First-principles data

* α-aluminum phosphate: DFT (PBE) (remark: doubtful) hole conductivity effective mass (directional harmonic mean) 3.970 m_e
* monoclinic SnGeSSe in Pm, no. 6, nanosheet, N = 2 layers: DFT-LDA (remark: doubtful) hole conductivity effective mass (directional harmonic mean) 0.432 m_e
* monoclinic HfGeSiN4 in P21/m, no. 11: GLLB-SC (remark: doubtful) hole conductivity effective mass (directional harmonic mean) 2.075 m_e
* SnGeSi8C10 in P1: PBE+D3(BJ) (remark: doubtful) hole conductivity effective mass (directional harmonic mean) 0.529 m_e
* monoclinic Cd2Mg5Zn3Te10 in Pm, no. 6: DFT (PBEsol) hole conductivity effective mass (directional harmonic mean) 0.326 m_e, ΔH_mix relative to CdZn4Te5 (R3m) and CdMg4Te5 (R3m) 10.35 meV atom⁻¹
* WS2 in P63/mmc, sheet, 2 layers: PBE+D3(BJ) hole conductivity effective mass (directional harmonic mean) 0.883 m_e
* tetragonal gold(I) bromide (AuBr) in P42/ncm, no. 138, nanosheet, N = 2 layers: DFT-LDA (remark: doubtful) hole conductivity effective mass (directional harmonic mean) 0.569 m_e
* orthorhombic ScIn2AlN4 in Pmmm, no. 47: DFT (PBEsol) (remark: doubtful) hole conductivity effective mass (directional harmonic mean) 0.492 m_e